r²SCAN + transition-state theory with r²SCAN vibrations gives the Au adatom on Al/Au-terminated P21/m AuAl(10-1) (ideal cut, lowest-energy termination, cell with β = 92°) (remark: this method missed its lab check on pure metals' adatoms; may depend on the cell's size; this ideal face wouldn't be stable in equilibrium) a log10 of the defect's own diffusion coefficient in cm²/s at 300 °C (along [010]) of -5.1.

HISS predicts that a Si dangling bond (backed by two Si and one O) with added F near the interface of HfO2/nitrided SiO2 on Si(001) (top interface SiO$_{2}$/Si(001), no. 1, 0.4 Å on the Si side) (remark: one site in one model; the site was built around H, so may be tight; a lower structure may be missing; not checked against measurements) has a passivation reaction energy (negative if exothermic) exchanging atoms with F2 molecules (Fermi level at mid-gap of Si) of -5.59 eV and a passivation reaction energy (negative if exothermic) from HF, releasing 1/2 H2 (Fermi level at mid-gap of Si) of -2.55 eV.

transition-state theory on r²SCAN+rVV10 predicts that the reaction Si-N + CH3OH → Si-OCH3 + H-N of one molecule with one Si-N bond in SiN:H (amorphous, H content 20 at.%, model Si$_{44}$N$_{62}$H$_{26}$) (for one typical Si–N bond of length 1.74 Å, Si bound to 1 H and 3 N, departing N bound to 3 Si, Si–N–Si angles of 111° and 126° to this bond) (remark: not checked against measurements; the glass is a bond-switching model; the attacked bond doesn't fully break; no tunnelling or back reaction) has a log10 of the prefactor in s⁻¹ (including the zero-point term, 25 °C) of 14.8, a log10 of the rate constant in s⁻¹ (once the molecule is beside the bond, 400 °C) of 5.2, a log10 of the rate per bond in s⁻¹ (in equilibrium with the gas at 1 bar, 400 °C) of -16.0, a log10 of the prefactor in s⁻¹ (including the zero-point term, 400 °C) of 13.7, a log10 of the rate constant in s⁻¹ (once the molecule is beside the bond, 900 °C) of 8.5 and a log10 of the rate per bond in s⁻¹ (in equilibrium with the gas at 1 bar, 900 °C) of -7.8.

DD-RSH-CAM gives a $\mathrm{Te_{Si}}$ center in hexagonal moly disilicide a distance from the Te atom to its nearest neighbour, Mo (charge +1) of 2.63 Å, a displacement of the Te atom from the lattice site (charge +1) of 0.01 Å, a distance from the Te atom to its nearest neighbour, Mo (charge 0) of 2.64 Å and a displacement of the Te atom from the lattice site (charge 0) of 0.01 Å.

DD-RSH-CAM predicts that a $\mathrm{Nb_{Si}}$ center in sinoite (disilicon dinitride oxide) has a distance from the Nb atom to its nearest neighbour, O (charge +1) of 1.82 Å, a displacement of the Nb atom from the lattice site (charge +1) of 0.11 Å, a distance from the Nb atom to its nearest neighbour, O (charge 0) of 1.86 Å, a displacement of the Nb atom from the lattice site (charge 0) of 0.20 Å, a distance from the Nb atom to its nearest neighbour, O (charge -1) of 1.91 Å and a displacement of the Nb atom from the lattice site (charge -1) of 0.30 Å.

scalar-relativistic ωB97M-V predicts that the aluminum–platinum neutral-atom pair in isolation (head-on approach along the lowest potential curve found, at the stated c.m. energy) (remark: not checked against measurements; lacks spin-orbit coupling, which matters here) has a distance of closest approach (at 1 eV) of 1.671 Å, a distance of closest approach (at 3 eV) of 1.610 Å, a distance of closest approach (at 10 eV) of 1.471 Å, a distance of closest approach (at 30 eV) of 1.279 Å and a distance of closest approach (at 100 eV) of 1.033 Å.

LDA gives a bilayer of α-In2Se3-type In2S3 (fourfold side down) sliding from AbBcA BcCaB to AbBcA CaAbC stacking (stacking notation starts at the bottom, capitals mark anions) (remark: not checked against measurements; rough, as the gap is nearly or fully closed; a layer's own planes slip at some shifts, so it may keep its form only by symmetry; the LDA lacks long-range dispersion) an interlayer binding energy (in AbBcA BcCaB stacking) of 10.15 meV/Å².

ωB97X-D3(BJ) gives the product complex of the gas-phase protolysis Ni(CH2CHCH2)Cp + HI → NiCpI + CH3CHCH2 (singlet) an entropy at 298 K and 1 bar relative to the separated reactants of -139.4 J/(mol K) and a total Hirshfeld charge on the first reactant's atoms of 0.22 e.

ωB97X-D3(BJ) gives gaseous SiCl2(NH3) (name: amminedichlorosilicon) a zero-point energy of 1.165 eV, a lowest harmonic wavenumber of 149 cm-1 and a highest harmonic wavenumber of 3604 cm-1.

transition-state theory on r²SCAN+rVV10 gives tricarbonyl(cycloheptatriene)molybdenum adsorbed on a full inhibitor layer of bis(dimethylamino)dimethylsilane (bound by SiMe2(NMe2)2 + H* → SiC4H12N* + C2H7N; 2.1 per nm²), less one molecule per cell, on amorphous SiO$_{2}$ with 4.1×10¹⁴ OH/cm² (at a gas pressure of 10 Pa, in a 1.45 nm² simulation cell) (remark: not checked against measurements; one patch of a glass that a learned potential made; the reference layer relaxed to a lower form; the slab has a lower form; with estimated vibrations) a log10 of the equilibrium fractional coverage by the intact molecule, ignoring reactions (250 °C) of -7.1.

transition-state theory on r²SCAN+rVV10 predicts that one Ne atom on free-standing monolayer h-BN with a four-atom hole (one N and its three neighbours) whose 6 rim atoms each carry one H (remark: not checked against measurements; rough, by a factor of ten or more; no tunnelling) has a log10 of the rate of crossing the barrier through the sheet in s⁻¹ (per opening, from the gas at 1 bar, 25 °C) of -1.1, a log10 of the prefactor for crossing the barrier through the sheet in s⁻¹ (per opening, from the gas at 1 bar, 25 °C) of 6.0, a log10 of the rate of crossing the barrier through the sheet in s⁻¹ (per opening, from the gas at 1 bar, 400 °C) of 3.1 and a log10 of the prefactor for crossing the barrier through the sheet in s⁻¹ (per opening, from the gas at 1 bar, 400 °C) of 6.3.

r2SCAN gives chlorine incorporated in place of oxygen in an amorphous InGaZnO$_{4}$ network quenched at 270 kelvin per picosecond (E$_{F}$ at the CBM, chemical potentials referenced to ½Cl$_{2}$ and ½O$_{2}$) (remark: a learned potential made the glass; not checked against measurements) a standard deviation over sites of the formation energy (charge +1) of 0.70 eV.